formula  system  theory  remark  result
initially bare rutile GeO2(110), after adsorbing 1.9 HF per nm²  1.07 nm² cell  r²SCAN+rVV10  from a provisional projection; sensitive to the slab's thickness  back-bond strength as mean ICOHP before modification, O–Ge bonds that stay intact at surface O bonding to 1 added H -7.64 eV; ⟨ICOHP⟩ of intact O–Ge backbonds, after modification, surface O with 1 added H -5.17 eV
germanium (100)-(2×1) whose dimers each hold one OH and one hydrogen, all OH on the same side of the row, after 3.1 OH per nm² are replaced by chlorine  A = 1.28 nm² per surface cell  r²SCAN+rVV10  from a provisional projection  back-bond strength as mean ICOHP before modification, Ge–Ge bonds that stay intact at surface Ge bonding to 1 added Cl -5.08 eV; ICOHP_avg,after of retained Ge–Ge back bonds for surface Ge coordinated by 1 added Cl -5.04 eV